DFT results

Mg8LaSb6 (space group R-3) by r2SCAN => heat of formation -0.60 eV atom⁻¹
orthorhombic Ni₂Pt₂Al₃Si₅ (space group Fmm2) by r2SCAN => heat of formation -0.61 eV atom⁻¹
LuB2C2 (space group P4/mbm) by r2SCAN => heat of formation -0.53 eV atom⁻¹
hexagonal MgYZn (space group P6̄2m) by PET-OMAD-S (machine-learned potential) => heat of formation -0.29 eV atom⁻¹
monoclinic AsSBr (space group P2₁/m), 2D form, 1 layer thick by r2SCAN+D3(BJ) => heat of formation -0.35 eV atom⁻¹
cubic Mg₄Pt₄Zn₃In (space group P4̄3m) by vdW-DF-cx (remark: doubtful: it includes the strain energy of another functional's geometry) => heat of formation -0.39 eV atom⁻¹
rhombohedral ordered Ba₀.₅Sr₀.₁₂₅Ca₀.₃₇₅Te (space group R3̄m) by PET-MAD-S 1.6 (machine-learned potential) => heat of formation -2.05 eV atom⁻¹
orthorhombic NbSi₂C₃ (space group Imm2) by HSE06 (remark: doubtful: it includes the strain energy of another functional's geometry) => heat of formation 0.09 eV atom⁻¹
orthorhombic Ti₃TaW₄ (space group Cmm2) by r2SCAN => heat of formation 0.01 eV atom⁻¹
monoclinic Al₂PN (space group Cm) by PBEsol+D3 (remark: doubtful: it includes the strain energy of another functional's geometry) => heat of formation -0.97 eV atom⁻¹
rhombohedral Cr₃Fe (space group R3̄m) by PBEsol => heat of formation 0.07 eV atom⁻¹
Ga5NAs4 (space group Imm2) by r2SCAN => heat of formation -0.35 eV atom⁻¹